Calculated properties

We ran GGA-PBEsol on F diffusion along the coincidence interface of Cu(111) with N-terminated TiN(111) (matched at 4:3 surface cells, rotated by 30°, TiN strained by -2.4% and -2.4%) (remark: the same calculation in r2SCAN missed its lab check; an idealized interface) and found that its activation energy including any defect formation (along [-101]) is 0.94 eV and its activation energy including any defect formation (along [1-21]) is 0.94 eV.
We ran DD-r²SCAN on a silicon antisite on the carbon site in 3C-carborundum (net spin moment: 1 μB for charge +1, 0 μB for charge 0) (remark: such values missed their lab check) and found that its relaxation energy (charge +1, from the geometry of charge 0) is 0.30 eV, its Huang Rhys factor (charge +1, from the geometry of charge 0) is 4.2, its effective phonon energy (charge +1, along the +1/0 configuration coordinate) is 64 meV, its relaxation energy (charge 0, from the geometry of charge +1) is 0.38 eV, its Huang Rhys factor (charge 0, from the geometry of charge +1) is 4.8 and its effective phonon energy (charge 0, along the +1/0 configuration coordinate) is 73 meV.
When gaseous NO2 (name: nitrogen dioxide) is calculated with G0W0@ωB97X-D3(BJ)//ωB97X-D3(BJ) (remark: not checked against measurements), the binding energy of occupied level 7 (counted from the highest, with levels of like energy grouped) is 19.0 eV, the binding energy of occupied level 8 (counted from the highest, with levels of like energy grouped) is 19.3 eV, the binding energy of occupied level 9 (counted from the highest, with levels of like energy grouped) is 19.5 eV, the binding energy of occupied level 10 (counted from the highest, with levels of like energy grouped) is 19.6 eV, the binding energy of occupied level 11 (counted from the highest, with levels of like energy grouped) is 21.4 eV and the binding energy of occupied level 12 (counted from the highest, with levels of like energy grouped) is 22.4 eV.
We ran r²SCAN on an In atom (bonded to 5 O; 2.64 Å from the defect) at interstitial H (charge +1; as a hydroxyl; nearest metals In at 2.6 Å, Ga at 2.7 Å, In at 2.7 Å, In at 3.3 Å and In at 3.4 Å) in a-In–Ga–Zn–O with cation ratio In:Ga:Zn = 10:1:1 (remark: not checked against measurements; a learned potential made the glass; includes a lasting rearrangement of the glass; without the cell's charged background, about 0.2 eV higher per unit of positive charge; with the core hole its sign may differ) and found that its initial-state In 1s binding-energy shift (relative to its element's mean in the defect-free film) is 0.21 eV and its initial-state In 1s binding-energy shift (relative to the same atom without the defect) is 0.15 eV.
When the band of the up-and-down vibration of H bonded to three Mo (mixed with the in-plane vibration of H bonded to three Mo; one mode per cell) at the reacting site after the step N2H4 → NHNH2* + H* (N2H4 dissociates at a bond to H) on bare Mo(110) (1.1 nm² cell) is calculated with rev-vdW-DF2 (remark: not checked against measurements; the product may have lower forms), the infrared intensity (per cell, field normal to the surface) is 0.6 km/mol.
When an O atom (bonded to 2 Ga and 1 Zn; 2.42 Å from the defect) at an O vacancy with one H 2.5 Å away (charge -1; as H on metal; the missing O was bonded to 2 In, 1 Ga and 1 Zn; the metals nearest to the vacant site are In at 1.8 Å, In at 1.9 Å, Ga at 2.3 Å, Zn at 2.5 Å and Zn at 3.7 Å) in amorphous In-Ga-Zn oxide (In:Ga:Zn = 1:3:2) is calculated with LAK on r²SCAN geometries (remark: such values missed their lab check; a learned potential made the glass; metals trap two of the electrons, and in HSE06 such forms are almost never as stable as charge +1), the quadrupole coupling C_Q of ¹⁷O is 4.96 MHz.
We ran LAK ΔSCF on r²SCAN geometries on an O atom (neighbours Zn at 1.90 Å (which has 4 O), Zn at 1.95 Å (4 O), In at 2.06 Å (5 O); 2.81 Å from the defect) at an O vacancy holding two H (charge 0; as two H on metals; the missing O was bonded to 4 Zn; nearest metals Zn at 1.9 Å, Zn at 1.9 Å, Zn at 2.3 Å, Zn at 2.4 Å and Zn at 3.1 Å) in amorphous InZnO_x (In/Zn = 1/5) (remark: not checked against measurements; a learned potential made the glass) and found that its core-level O 1s binding-energy shift (relative to its element's mean in the defect-free film) is -0.69 eV.
We ran r²SCAN+rVV10 on the reaction N (adatom) + Sb (top layer) → N (top layer) + Sb (adatom) (incorporation of an adatom) on clean Si(001)-(2×1) with a top layer of Sb (2.36 nm² simulation cell) (remark: not checked against measurements; includes a rearrangement of the surface) and found that its incorporation energy (negative if favourable) is -2.23 eV.